| Crystal | Case | Method | Remark | Result |
|---|---|---|---|---|
| amorphous SiO2 bearing OH, reconstructed and then loaded with 2.8 HF per square nanometre | recoil ejection of SiF2 from the surface, kick along the outward normal to the group SiF2 as a whole, which has 2 Si-O bonds to the surface and whose Si lies 3.09 Å below the highest atom, 1.45 nm² cell at 0 K, one trajectory after a recoil of 20.83 eV, the departing fragment being the kicked atoms with any ligands that hung on them, less any that have broken away | r²SCAN molecular dynamics | a learned potential made the glass | force pulling the departing fragment back (at 105.17 fs) -0.80 eV/Å |
| HCl-modified (6.9 nm⁻²) reconstructed a-Si3N4 surface with NH2 and NH | recoil ejection of SiCl2 from the surface, kick along the outward normal to the group SiCl2 as a whole, which has 2 Si-N bonds to the surface and whose Si lies 4.09 Å below the highest atom, 1.16 nm² cell at 0 K, one trajectory after a recoil of 28.07 eV, the departing fragment being the kicked atoms with any ligands that hung on them, less any that have broken away | r²SCAN molecular dynamics | a learned potential made the glass | force pulling the departing fragment back (at 7.3 fs) 6.55 eV/Å; force pulling the departing fragment back (at 14.65 fs) 7.36 eV/Å; force pulling the departing fragment back (at 22.08 fs) 6.95 eV/Å; force pulling the departing fragment back (at 31.04 fs) 4.14 eV/Å; force pulling the departing fragment back (at 40.45 fs) 3.28 eV/Å; force pulling the departing fragment back (at 50.54 fs) 2.90 eV/Å |
| m-HfO2(-111) fluorinated to 18.3 F atoms/nm² | recoil ejection of HfF from the surface, kick along the outward normal to the group HfF as a whole with ligands that it shared with its neighbours, which has 4 Hf-O, 3 Hf-F and 1 F-Hf bonds to the surface and whose Hf lies 2.72 Å below the highest atom, 1.31 nm² cell at 0 K, one trajectory after a recoil of 22.25 eV, the departing fragment being the kicked atoms with any ligands that hung on them, less any that have broken away | r²SCAN molecular dynamics | may be off, as the trajectory didn't conserve energy well | force pulling the departing fragment back (at 12.83 fs) 7.08 eV/Å; force pulling the departing fragment back (at 23.25 fs) 6.14 eV/Å; force pulling the departing fragment back (at 36.81 fs) 4.81 eV/Å; force pulling the departing fragment back (at 50.22 fs) 3.05 eV/Å; force pulling the departing fragment back (at 64.62 fs) -2.70 eV/Å; force pulling the departing fragment back (at 79.71 fs) 4.37 eV/Å |
| Cl/Al(110) at a coverage of 8.9 atoms/nm² | recoil ejection of AlCl2 from the surface, kick along the outward normal to the group AlCl2 as a whole, which has 2 Al-Cl bonds to the surface and whose Al lies 1.66 Å below the highest atom, 0.90 nm² cell at 0 K, one trajectory after a recoil of 3.123 eV, the departing fragment being the kicked atoms with any ligands that hung on them, less any that have broken away | r²SCAN molecular dynamics | may be off, as the trajectory didn't conserve energy well | force pulling the departing fragment back (at 251.86 fs) 0.98 eV/Å; force pulling the departing fragment back (at 318.06 fs) 1.01 eV/Å; force pulling the departing fragment back (at 582.97 fs) 0.22 eV/Å |
| (-111) surface of monoclinic ZrO2, originally clean, then F-substituted (O replaced by 2 F, 3.0 per nm²) | recoil ejection of Zr from the surface, kick along the outward normal to the Zr atom, which has 4 Zr-O and 3 Zr-F bonds to the surface and lies 1.76 Å below the highest atom, 1.33 nm² cell at 0 K, one trajectory after a recoil of 20.15 eV, the departing fragment being the kicked atoms with any ligands that hung on them, less any that have broken away | r²SCAN molecular dynamics | - | force pulling the departing fragment back (at 118.5 fs) 1.53 eV/Å; force pulling the departing fragment back (at 158.9 fs) 0.42 eV/Å; force pulling the departing fragment back (at 193.16 fs) 0.95 eV/Å |
| Cl/Cu(100) at a coverage of 7.9 atoms/nm² | recoil ejection of Cu from the surface, kick along the outward normal to the Cu atom, which has 8 Cu-Cu and 2 Cu-Cl bonds to the surface and lies 1.66 Å below the highest atom, 1.01 nm² cell at 0 K, one trajectory after a recoil of 6.237 eV, the departing fragment being the kicked atoms with any ligands that hung on them, less any that have broken away | r²SCAN molecular dynamics | - | force pulling the departing fragment back (at 107.72 fs) 1.78 eV/Å; force pulling the departing fragment back (at 136.91 fs) -0.01 eV/Å; force pulling the departing fragment back (at 163.32 fs) -0.22 eV/Å; force pulling the departing fragment back (at 189.18 fs) 2.93 eV/Å |